Crystal & Case & Method & Remark & Quadrupole coupling eQVzz/h of ²⁷Al [MHz] & Net spin on the atom (in its Voronoi cell) [electrons] \\
\hline
w-AlN & nitrogen-on-aluminum antisite (N_Al), charge -1, spin 1/2, about Cs symmetry, nucleus: Al with 4 N at 1.86 to 1.90 Å, 5.4 Å from the atom with the most spin, mean of 2 alike & DD-PBE0 on HSE06 geometries & - & 2.15 & 0.001 \\
alpha-Al2O3 & native oxygen interstitial (O_i), charge -1, spin 1/2, about C2 symmetry, nucleus: Al with 6 O at 1.84 to 2.06 Å, 1.84 Å from the atom with the most spin, mean of 2 alike & DD-PBE0 on HSE06 geometries & this charge is never the stable one & -8.19 & -0.005 \\